DFT results

Crystal; Symmetry; Functional; Remark; Energy of mixing from In2Ga2AsSb3 and In2Ga2PSb3 in the Cm structure [meV/atom]
triclinic In6Ga6As2PSb9; No. 1; HSE06 hybrid DFT; doubtful: it includes the strain energy of another functional's geometry; -0.066